With r²SCAN, we obtain for orthorhombic Ru16TaSi15 (Pmmm) a centre of the filled Ru d states of -3.88 eV.